Calculated properties

ordered MgTe0.2Se0.8 in Immm, +2% equibiaxial strain in (100), other strain components zero
functional: GW (G0W0@r2SCAN)
calculated electronic band gap: 1.89 eV